Computed values

Formula, Space group, Case, Functional, Remark, min. optical phonon freq. at Γ (imag. as negative) [cm-1]
PbTe, P63/mmc, "+1.6% uniaxial strain along [11-20], other dimensions held", LDA, doubtful: the smearing may have much effect on the result, 37.05